Computed values

[HSE06] BaZn3Al4 (P4/mmm, #123): density of states within about 0.2 eV of the Fermi level = 0.354 states/eV per atom
[r2SCAN] chalcopyrite copper indium sulfide, at 3 GPa: lowest optical phonon at the zone centre (negative if imaginary) = 70.26 cm⁻¹, mean lattice thermal conductivity at 300 K = 10.58 W/(m K), lattice thermal conductivity across the c axis at 300 K = 10.29 W/(m K), lattice thermal conductivity along the c axis at 300 K = 11.17 W/(m K), mean lattice thermal conductivity at 300 K with a single isotope of each element = 10.64 W/(m K) [measured: CuInS2 (chalcopyrite, I-42d) at ambient pressure: thermal conductivity 0.037 W/(cm K)]
[HSE06] CaH4O2Br2 (C2/m): lattice constant a = 9.859 Å, lattice constant b = 9.244 Å, lattice constant c = 4.281 Å, density = 2.223 g/cm³, mean distance to the nearest neighbour = 1.438 Å, β of the conventional cell = 115.4 °
[r2SCAN] HfTaAg (P4/nmm, #129): volume = 19 Å³/atom
[r2SCAN+SOC] Sc3As2Se (Immm, #71): formation energy = -1.7 eV/atom
[r2SCAN] MgRh2Si (P4/mmm, #123): computed band gap = 0.0 eV
[PBEsol] Rb3NaAuICl2 (Pm, #6), +0.75% shear strain between [100] and [010]: lowest optical phonon at the zone centre (negative if imaginary) = 27.76 cm⁻¹
[PBE0] Bi2ScO4F (C2/m, #12), on the lattice of Bi2TlO4F: computed smallest direct gap = 4.499 eV
[PBEsol+D3(BJ)] InBiSb2O6 (Pc, #7) (remark: doubtful): hole mass (harmonic mean over directions) = 2.420 m_e
[r2SCAN] ordered CuAlSe0.5S1.5 (C2, #5), +1% uniaxial strain along [010] (remark: without LO-TO splitting): highest zone-center phonon = 435 cm-1
[MS-B86bl] VSi5C6 (P3m1): magnetic moment = 0.1 μB/atom
[LDA] MgCdSnS3 (P3m1, #156), +0.5% biaxial strain in the (11-20) plane: energy relative to the unstrained cell = 0.378 meV/atom, mean in-plane stress, positive in tension = 0.649 GPa
[HSE06] YHfN2 (R-3m): elastic Debye temperature = 590.4 K
[DD-RSH-CAM] Cu2SiS2Te (Imm2, #44): computed band gap = 1.9 eV
[HSE06] ordered Mg0.5Cd0.5Te (P-4m2, #115), +2.4% biaxial strain in the (001) plane: computed band gap = 2.2 eV
[r2SCAN+rVV10] TaNiSi (F-43m, #216), +2% biaxial strain in the (001) plane: computed band gap = 0.0 eV
[LDA] Mg2CdTeSe2 (Cc) (remark: doubtful): hole mass (harmonic mean over directions) = 0.379 m_e
[HSE06+BSE] HfZrO4 (P21/m), on the lattice of HfTiO4: binding energy of the lowest direct exciton = 1.033 eV, energy of the lowest bright exciton = 5.378 eV, refractive index at 589 nm with excitons = 1.921
[HSE06] ScAgIn2 (Fm-3m): bulk modulus = 66 GPa
[MACE-MPA-0 (machine-learned potential)] Ta2WSiC4 (P3m1, #156), +1.6% biaxial strain in the (0001) plane: volume = 13 Å³/atom
[HSEsol] NiSn (P63/mmc) (remark: without LO-TO splitting): highest zone-center phonon = 275 cm-1
[r2SCAN] Cu2ScAlO4 (R-3m), 2 + 2 superlattice: formation energy = -2.4 eV/atom
[PET-MAD-S 1.6 (machine-learned potential)] ordered Ba1.5Sr1.5Zn (Immm, #71): transverse speed of sound in a polycrystal = 1.524 km/s, elastic Debye temperature = 141.7 K
[PBEsol] InGa5B2Sb8 (R3m), -2% uniaxial strain along [11-20]: volume = 26 Å³/atom